First-principles data

- freestanding (001)-oriented HfO2 thin film 6 cation layers thick, cut from the ferroelectric orthorhombic Pca2_1 phase, polar c axis, 1 NH3 adsorbed on each surface per 26 Å² cell, surfaces labeled by the as-cut polarization: PBEsol on r²SCAN+rVV10 geometries (remark: not checked against measurements) parent bulk phase energy with the monoclinic (P21/c) bulk set to zero 60.0 meV per cation
- a free-standing (001) film of 2 cation layers cut from polar orthorhombic (Pca21) ZrO2, polar axis c, 1×2 cell, with 1 × (O²⁻ added on the positive face and O²⁻ taken off on the negative face) per 53 Å² cell, faces named by its polarization as cut: HSE06 on r²SCAN+rVV10 geometries (remark: not checked against measurements) parent bulk phase energy with the monoclinic (P21/c) bulk set to zero 62.7 meV per cation
- freestanding (101)-oriented Hf0.5Zr0.5O2 thin film 12 cation layers thick, cut from the ferroelectric orthorhombic Pca2_1 phase, c-axis polarization, alternating hafnium and zirconium planes, uncovered surfaces: PBEsol on r²SCAN+rVV10 geometries (remark: not checked against measurements) parent bulk phase energy with the monoclinic (P21/c) bulk set to zero 55.2 meV per cation